DFT results

Crystal & Case & Theory & Remark & Bader charge of the attacked Ga [e] & Bader charge of the leaving O [e] \\
\hline
InGaZnO4 with an amorphous structure & reaction Ga-O + HF → Ga-F + H-O of one molecule with one Ga-O bond, at one 1.91 Å bond picked for a low transition state, with the attacked Ga bonded to 5 O, and the leaving O to 2 Ga and 1 In at angles of 104° and 105° to the bond, before the molecule comes & r2SCAN+rVV10 & a learned potential made the glass & 1.94 & -1.28 \\
Ga2O3 with an amorphous structure & reaction Ga-O + H2O → Ga-OH + H-O of one molecule with one Ga-O bond, before exposure to the molecule, at a single typical 1.84 Å bond, target Ga 5-fold coordinated by O, leaving O 3-fold by Ga at 99° and 129° to the bond & r2SCAN+rVV10 & a learned potential made the glass & 1.94 & -1.28 \\